Computed values

| Crystal | Space group | Functional | Result |
|---|---|---|---|
| BaSn(AsO4)2 | C2/m | r2SCAN meta-GGA | electron effective mass along the b axis 0.39 m₀; electron effective mass along a direction 2° from [100] 0.52 m₀; effective electron mass at 2° to the ab-plane normal 0.58 m₀ |
| CsInI4 | P2_1/c | r²SCAN+rVV10 | effective electron mass at 5° to the ab-plane normal 0.46 m₀; electron effective mass along a direction 5° from [100] 1.2 m₀; electron effective mass along the b axis 1.8 m₀ |